Task: estimate the DFT (r2SCAN) result for the (10-10) surface of NiIn6Bi2 (P-62m) (13.8 Å film).
Answer: average nearest-neighbor distance 2.826 angstrom, film thickness t from the outermost nuclear positions 11.58 angstrom and closest atom–atom distance 2.639 angstrom

Q: What does DFT (LDA) give for the (010) surface of monoclinic BaLaAgS3 (P2_1/m, #11) (8.5 Å thin film)?
A: The VBM depth below vacuum is 4.89 eV.

Task: estimate the DFT-PBEsol result for monoclinic Hf2MoWO10 (Pm, #6).
Answer: theoretical electronic band gap 1.02 eV

Task: estimate the DFT-PBEsol result for the (110) surface of tetragonal Nb2Co2GaSb (I-42d, #122) (4.1 Å thin film).
Answer: work function Φ 4.31 eV

Task: estimate the PET-MAD-S 1.6 (machine-learned potential) result for monoclinic Zn2WO4 (C2/c, #15).
Answer: G_VRH 41.07 GPa, VRH-averaged elastic modulus E 106.3 GPa, Poisson's ratio (Voigt–Reuss–Hill average) 0.295, longitudinal sound velocity vl (polycrystalline) 4.592 km/s, polycrystalline transverse sound velocity 2.477 km/s and elastic-constant Debye temperature TD 346.4 K

Task: estimate the DFT (r2SCAN) result for an iron substitutional on ruthenium (site 3 of 6) in tetragonal Ru6NiCu2Al5 (P4mm, #99) (with 16.7% iron) (remark: doubtful: the cells may be in different spin or electronic states, so their differences needn't come from the stated change).
Answer: electronic DOS in a window of about ±0.4 eV centered on the Fermi energy 0.706 states/eV per atom and net spin magnetisation per cell 5.157 μB

Q: What does DFT (r2SCAN) give for Hf substituting for Ta in KGeTaS5 (P-1) (1 in 6)?
A: The a-axis lattice constant is 7.023 angstrom, the cell length b is 6.977 angstrom, the unit-cell parameter c is 9.044 angstrom, the doped-site bond distance d_avg, averaged over the 6 nearest neighbours is 2.548 angstrom and the relative change in mean atomic volume is -0.625 %.

Task: estimate the r2SCAN+D3(BJ) result for the (100) surface of tetragonal Pd4Au3Al (I4/mmm, #139) (8.2 Å thin film) (remark: doubtful).
Answer: electronic DOS in a window of about ±0.2 eV centered on the Fermi energy 0.241 states/eV per atom

Task: estimate the DFT-PBEsol result for a neutral O vacancy (next to 2 Ta and 1 Ti) in MgTiTa2O8 (C2) (48-atom cell, from the pure elements).
Answer: ΔEf 5.38 eV

Q: What does DFT-PBEsol give for tetragonal CaPt2Ga2 (I4/mmm, #139)?
A: The bulk modulus B is 110 GPa.

Q: What does GAM give for triclinic Hf2Zr3Se7Te3 (P1, #1)?
A: The electronic DOS in a window of about ±0.4 eV centered on the Fermi energy is 0.209 states/eV per atom.

Task: estimate the DFT (LDA) result for the (110) surface of tetragonal BaCa (P4/nmm, #129) (9.9 Å thin film).
Answer: electronic DOS in a window of about ±0.2 eV centered on the Fermi energy 0.855 states/eV per atom

Task: estimate the hybrid DFT (HSE06) result for orthorhombic LiAgAl2Sn2Se8 (Imm2, #44).
Answer: median of the optical transition energies 5.351 eV

Task: estimate the MEAM (force field) result for trigonal FeCo3Ni8 (P-31m, #162).
Answer: stiffness matrix element C44 78.36 GPa, Poisson's ratio (Voigt–Reuss–Hill average) 0.305, longitudinal sound velocity vl (polycrystalline) 6.051 km/s, polycrystalline transverse sound velocity 3.204 km/s and elastic-constant Debye temperature TD 478.1 K

Task: estimate the DFT (r2SCAN) result for K4Sr3CdBi4 (I-42m).
Answer: direction-averaged hole mass mh (harmonic mean) 1.452 m_e, G_VRH 7.65 GPa, VRH-averaged elastic modulus E 19.67 GPa, mixing energy relative to KSrBi and KCdBi in the P4/nmm structure -3.289 meV per atom, Poisson's ratio (Voigt–Reuss–Hill average) 0.286 and longitudinal sound velocity vl (polycrystalline) 2.406 km/s

Q: What does DFT (LDA) give for the (11-20) surface of rhombohedral AuSn2Sb (R-3m, #166) (6.3 Å thin film)?
A: The work function Φ is 4.38 eV.

Task: estimate the DFT (r2SCAN) result for the (001) surface of perovskite YGaO3 (Pnma) (10.5 Å film).
Answer: E_vac − E_CBM 3.01 eV

When BaSnO3 (Pm-3m) is measured, the ionisation energy is 7.01 eV.
Task: estimate the DFT (LDA) result for the (11-20) surface of rhombohedral BaSnO3 (barium tin oxide) (R-3, #148) (11.4 Å thin film).
Answer: VBM depth below vacuum 5.87 eV

Task: estimate the DFT (r2SCAN) result for the (110) surface of tetragonal Co3CuAl2 (P4mm, #99) (7.9 Å thin film).
Answer: total magnetic moment per atom 0.80 μB/atom

Q: What does r2SCAN+SOC give for a neutral Sn vacancy (site 2 of 2) in Pd9GaSn2 (I4mm) (24-atom cell)?
A: The electronic DOS in a window of about ±0.4 eV centered on the Fermi energy is 0.652 states/eV per atom.

Task: estimate the MS-B86bl result for the (010) surface of orthorhombic ZrRhAs (Pnma, #62) (3.9 Å thin film) (remark: doubtful: it includes the strain energy of another functional's geometry).
Answer: surface formation energy 1.79 J/m²

Task: estimate the MACE-MPA-0 (machine-learned potential) result for Ti8Co3Ni (C2/m).
Answer: G_VRH 48.45 GPa, VRH-averaged elastic modulus E 131.3 GPa, highest Gamma-point phonon wavenumber of the calculated cell 307.1 cm⁻¹, mixing energy relative to Ti2Co and Ti2Ni in the I4/mmm structure 5.224 meV per atom, Poisson's ratio (Voigt–Reuss–Hill average) 0.355 and longitudinal sound velocity vl (polycrystalline) 6.042 km/s

Task: estimate the hybrid DFT (HSE06) result for the (110) surface of tetragonal W3MoCr2 (P4/mmm, #123) (6.5 Å thin film).
Answer: theoretical electronic band gap 0.00 eV

Task: estimate the r2SCAN+D4 result for a neutral interstitial lithium atom in tetragonal Ba3InSe4Cl (I4/mcm, #140) (36-atom host supercell).
Answer: theoretical largest energy gap near the Fermi level 1.857 eV and theoretical HOMO-LUMO gap 0.489 eV

Q: What does DFT (LDA) give for tetragonal Rb3O4F (I4/mmm, #139)?
A: The theoretical electronic band gap is 0.00 eV.

Q: What does DFT (r2SCAN) give for hexagonal Pt5Al (P-62m, #189)?
A: The a-axis lattice constant is 4.801 angstrom and the unit-cell parameter c is 4.520 angstrom.

Task: estimate the WC+SOC result for monoclinic Sc2Al3Ge2 (C2/m, #12).
Answer: electronic DOS in a window of about ±0.4 eV centered on the Fermi energy 0.318 states/eV per atom

Q: What does DFT-PBEsol give for Cr2Pd3Pt5 (Pm) (remark: not the ground state)?
A: The electronic DOS in a window of about ±0.4 eV centered on the Fermi energy is 1.311 states/eV per atom, the spin polarisation of the electronic states near the Fermi level is 22.27 %, the G_VRH is 88.38 GPa, the VRH-averaged elastic modulus E is 228.2 GPa, the highest Gamma-point phonon wavenumber of the calculated cell is 209.8 cm⁻¹ and the highest spin magnetic moment among all atomic sites is 2.352 μB.

Task: estimate the hybrid DFT (HSE06) result for a beryllium substitutional on silicon (4-fold site) in benitoite-type BaSi4O9 (1/8 substitution).
Answer: substitutional energy 5.62 eV

Task: estimate the DFT-PBEsol result for a neutral vacancy on the gold sublattice (5-fold site) in tetragonal Ba2PdAu3Zn4 (P-4m2, #115) (30-atom host supercell, chemical potentials taken from the elemental phases).
Answer: ΔEf 1.48 eV

Task: estimate the PET-OMat-S (machine-learned potential) result for an arsenic substitutional on tellurium (site 2 of 2) in tetragonal CsKNa2Te2 (P4mm, #99) (1/8 substitution).
Answer: substitutional energy 2.47 eV

Task: estimate the DFT-PBEsol result for a neutral vacancy on the silicon sublattice (next to 4 Mo, 6 Si, 1 Ta and 1 Ti) in orthorhombic TiMo2TaSi4 (Pmm2, #25) (32-atom host supercell, chemical potentials taken from the elemental phases).
Answer: ΔEf 2.56 eV